GFN1-xTB (tight binding) run on rutile (TiO2), -2.4% strain along the [001] axis, no transverse cell relaxation finished: CBM effective mass = 1.09 m0; vs lab value: unstrained TiO2 (anatase, I41/amd): electron mass = 1 m_e (approximate)
DFT-r2SCAN run on Ba2ZrTiO6 in P4/mmm, +3% uniaxial strain along [001] (remark: doubtful) finished: CBM effective mass = 0.74 m0
DFT-PBEsol run on Cs4P2S5 in No. 8 finished: CBM effective mass = 1.10 m0
LDA (VWN) run on BN in Fmm2 finished: CBM effective mass = 0.47 m0
GFN1-xTB (tight binding) run on WSSe, sheet, +0.8% biaxial strain in its plane finished: CBM effective mass = 0.41 m0
GLLB-SC run on Sb2STe2 in R3m (remark: doubtful) finished: CBM effective mass = 0.18 m0
DFT-PBEsol run on sodium tantalum niobium oxide Na2TaNbO6 in No. 25 (remark: doubtful) finished: CBM effective mass = 0.41 m0
DFT-PBEsol run on Ba4Ti3O10 in Cmce, +2.4% uniaxial strain along [010] finished: CBM effective mass = 0.65 m0
PBE+D3(BJ) run on Bi4S3Te3 in No. 160, uniaxial [1-100] strain of +2% (remark: doubtful: the gap is so narrow that the bands may be inverted) finished: CBM effective mass = 0.29 m0
DFT-PBE run on gallium aluminum arsenide GaAl2As3 in No. 8, Cm-type order, 39% pairs of dissimilar atoms finished: CBM effective mass = 0.08 m0
PBE+D3(BJ) run on alpha-BeCl2 in Ibam (remark: doubtful) finished: CBM effective mass = 0.67 m0
DFT-PBEsol run on YbYH2O4 in Pm, on the lattice of LaYH2O4 finished: CBM effective mass = 0.41 m0